Computed values

Crystal & Space group & Theory & Result \\
\hline
Mg₃Sb₂ & C2/m & r2SCAN+rVV10 & me* 0.29 m₀ \\
La2In8Sn & P4/mmm & r2SCAN meta-GGA & interband contribution to ε2 at 0.5 eV 119; interband contribution to ε2 at 0.75 eV 73; interband contribution to ε2 at 1 eV 54; interband contribution to ε2 at 1.25 eV 48; interband contribution to ε2 at 1.5 eV 35; interband contribution to ε2 at 2 eV 23 \\
Ba₂PaAs₃ & C2/m & r2SCAN+rVV10 shifted to the HSE06 gap & RI (589 nm, ⊥ bc plane) 3.12; refractive index along the b axis at 589 nm 3.26; index of refraction along c at a wavelength of 589 nm 3.05 \\
Ca₂AgAl & P2₁/m & r2SCAN meta-GGA & absorption cross section per unit volume of a small sphere in water from 400 to 700 nm 43 μm²/μm³; absorption cross section per unit volume of a small sphere in water from 700 to 1350 nm 4.3 μm²/μm³ \\